Relaxed structures from a DFT study of a free-standing (100) film of 6 cation layers cut from antipolar orthorhombic (Pbca) HfO2; indexed on a 10.0 × 5.2 × 5.0 Å cell, with 2 × (O replaced by NH) on each face per 26 Å² cell

They can include metastable forms, forms that only their symmetry keeps from distorting, and reference structures, such as a clean host or a free molecule. Many lattices were held, and may come from another functional. Learned potentials proposed many of the starting structures, and made any amorphous part.

A film (4 H, 12 Hf, 4 N and 20 O atoms), relaxed in r2SCAN+rVV10:
40
Lattice="5.0416 0 0 0 5.2154 0 0 0 30.4" pbc="T T F"
H 0.462 3.81 7.015
H 4.097 4.632 7.215
N 4.88 4.215 7.704
O 2.334 3.751 7.961
Hf 3.679 2.936 9.179
Hf 1.32 4.96 9.191
O 2.562 1.281 9.82
O 0.027 1.401 9.889
O 0.016 3.927 10.415
N 2.545 3.957 10.532
Hf 1.29 2.445 11.348
Hf 3.812 0.213 11.375
O 0.692 0.637 12.267
O 3.171 1.949 12.289
O 0.657 3.261 13.09
O 3.225 4.591 13.153
Hf 3.815 2.798 14.045
Hf 1.299 5.035 14.035
O 5.041 1.244 14.945
O 2.516 1.368 14.955
O 2.534 3.846 15.43
O 0.02 3.971 15.422
Hf 3.758 0.186 16.325
Hf 1.24 2.423 16.347
O 1.853 0.629 17.249
O 4.369 1.963 17.254
O 1.85 3.241 18.11
O 4.39 4.558 18.091
Hf 3.802 2.803 19.025
Hf 1.22 5.041 19.006
O 2.529 1.295 19.815
N 0.012 1.327 19.955
O 2.507 3.991 20.473
O 5.029 3.879 20.565
Hf 3.805 0.307 21.191
Hf 1.3 2.343 21.176
O 2.675 1.489 22.337
N 0.134 1.157 22.739
H 0.918 0.784 23.26
H 4.5 1.549 23.385

A film (4 H, 12 Hf, 4 N and 20 O atoms), relaxed in r2SCAN+rVV10:
40
Lattice="5.0416 0 0 0 5.2154 0 0 0 30.6" pbc="T T F"
H 0.162 3.316 7.019
H 4.042 4.346 7.471
N 4.718 3.669 7.846
O 2.423 0.737 7.897
Hf 3.494 2.041 8.947
Hf 1.155 4.946 9.208
N 5.031 1.259 9.945
O 2.373 3.395 9.871
O 2.443 0.799 10.449
O 0.053 3.914 10.722
Hf 1.273 2.374 11.467
Hf 3.98 0.142 11.622
O 3.181 2.038 12.43
O 0.615 0.766 12.579
O 3.101 4.55 13.243
O 0.631 3.306 13.254
Hf 3.818 2.774 14.192
Hf 1.289 5.013 14.261
O 2.523 1.355 15.135
O 5.034 1.244 15.161
O 2.544 3.842 15.601
O 0.012 3.968 15.618
Hf 3.758 0.187 16.529
Hf 1.242 2.421 16.531
O 1.852 0.628 17.439
O 4.375 1.961 17.46
O 1.854 3.243 18.296
O 4.391 4.557 18.292
Hf 3.804 2.8 19.222
Hf 1.222 5.038 19.201
O 2.529 1.293 20.01
N 0.013 1.323 20.153
O 2.506 3.989 20.667
O 5.03 3.876 20.763
Hf 3.806 0.303 21.387
Hf 1.3 2.34 21.374
O 2.677 1.486 22.533
N 0.134 1.153 22.936
H 0.917 0.779 23.459
H 4.499 1.544 23.581
